Simulation summary

Q: What does DD-PBE0 on HSE06 geometries give for a missing indium atom (V_In) in c-In2O3 (charge 0, spin 1/2, on the In site with 6 O at a mean 2.19 Å, about C2 symmetry, nucleus: In with 5 O at 2.09 to 2.19 Å, 2.51 Å from the atom with the most spin, mean of 2 alike)?
A: The quadrupolar coupling constant CQ of ¹¹⁵In is 293 MHz and the net unpaired spin inside the atomic Voronoi polyhedron is -0.001 electrons.

Q: What does DD-PBE0 on HSE06 geometries give for a missing indium atom (V_In) in ZnGaInO4 [#10] (Ga and Zn ordered in rows, charge -2, spin 1/2, on the In site with 6 O at a mean 2.19 Å, about Cs symmetry, nucleus: In with 6 O at 2.13 to 2.23 Å, 5.07 Å from the atom with the most spin, mean of 2 alike) (remark: the sign means little, as η is near 1)?
A: The quadrupolar coupling constant CQ of ¹¹⁵In is 153 MHz.